Computed values

[r2SCAN+D3(BJ)] rhombohedral VZr3Se8 (R-3m), atomically thin sheet, 1 monolayer: work function φ = 5.92 eV
[LDA] Na2CdSnCl6 (R3), neutral Cd-on-Na antisite (site 2 of 2), 30-atom cell: total magnetization of the cell = 1 μB, largest local spin magnetic moment μ_spin = 0.689 μB
[r2SCAN+D3(BJ)-ATM] monoclinic Cu7Rh3(110) surface (C2/m), 10.5 Å thick layer: work function φ = 4.73 eV
[PBEsol+D3(BJ)] orthorhombic Na2KP (Pmmn) (remark: doubtful: the gap is so narrow that the bands may be inverted): m_h* (harmonic average over directions) = 0.192 m_0
[PBEsol] tetragonal perovskite HfSrO3, substitutional sodium on the hafnium site, 1 out of 6 (remark: doubtful): total magnetization of the cell = 0.125 μB, largest local spin magnetic moment μ_spin = 0.025 μB
[LDA] trigonal Zn3Cd3S2Se4 (P3m1), neutral selenium on the sulfur site (next to 4 Cd), 48-atom supercell, elemental reference states (remark: doubtful: it includes the strain energy of another functional's geometry): defect formation enthalpy ΔH_f = 0.24 eV
[PBEsol] triclinic CuCaF5 (P-1), substitutional lanthanum on the calcium site, 1 out of 4 (remark: not the ground state): DOS near E_F (about ±0.4 eV) = 0.248 states/eV per atom, spin polarization ratio near the Fermi energy = 24.08 %, largest local spin magnetic moment μ_spin = 1.006 μB
[PBEsol] monoclinic Sn2ZrHfS8 (C2/m), neutral sulfur vacancy (next to 2 Sn and 1 Zr), 24-atom supercell, elemental reference states: defect formation enthalpy ΔH_f = 1.29 eV
[HSE12] InGaAl2P4 (I-42m), (100) surface, 8.4 Å film: theoretical bandgap = 1.94 eV
[r2SCAN] rhombohedral Ni5PdCo(11-20) surface (R3m), 3.8 Å thick layer: surface formation energy = 2.18 J m-2
[PBEsol] monoclinic GaAlSr3As4 (Cm): volume = 25.8 Å^3/atom
[PBEsol] CdPb3SSe3, atomically thin sheet (remark: doubtful): valence band maximum below the vacuum level = 4.59 eV
[r2SCAN] rhombohedral InCuPd2Sc4 (R-3m), neutral indium on the palladium site, 32-site supercell: largest host-atom relaxation distance = 0.169 Å
[PET-OMAD-S (machine-learned potential)] Ba2Sr3Ca (Amm2): speed of sound (shear waves, polycrystal) = 1.329 km/s, elastic-constant Debye temperature T_D = 118.0 K
[r2SCAN] rhombohedral NbHf6C7 (R-3m), neutral hafnium vacancy (site 3 of 3), 42-atom supercell, elemental reference states: defect formation enthalpy ΔH_f = 9.94 eV
[LDA] Ga4In2Te3S3, substitutional bismuth on the tellurium site (next to 3 Ga) in a sheet, 1 out of 9 (remark: doubtful: it includes the strain energy of another functional's geometry): substitutional energy = 1.29 eV
[HSEsol] orthorhombic SnBaS3(010) surface (Pnma), 3.9 Å thick layer: EA = 3.29 eV
[r2SCAN+rVV10] cubic BN, substitutional cobalt on the boron site, 1 out of 27: total magnetization of the cell = 2 μB, largest local spin magnetic moment μ_spin = 1.483 μB
[PBEsol] orthorhombic Pd3As2(010) surface (Ibam), 5.1 Å thick layer: DOS near E_F (about ±0.2 eV) = 0.584 states/eV per atom
[PBEsol] tetragonal NbSrNO2 (P4mm), substitutional carbon on the nitrogen site, 1 out of 8 (remark: doubtful): total magnetization of the cell = 0.333 μB, largest local spin magnetic moment μ_spin = 0.099 μB
[r2SCAN] orthorhombic InZn3Hf2 (Fmmm): DOS near E_F (about ±0.4 eV) = 0.435 states/eV per atom
[PET-OMat-S (machine-learned potential)] hexagonal Ni4Zr3Si2(10-10) surface (P-62m), 16.3 Å thick layer: surface formation energy = 2.00 J m-2
[HSE06] HfGeO4 (I41/amd), neutral O vacancy, 36-atom cell: theoretical largest spacing between adjacent energy levels near the Fermi level = 4.241 eV, theoretical HOMO-LUMO energy gap ΔE_HL = 4.241 eV
[SevenNet-l3i5 (machine-learned potential)] Mo2TaS6, neutral molybdenum vacancy (site 1 of 2) in a sheet, 27-atom supercell, elemental reference states: defect formation enthalpy ΔH_f = 4.57 eV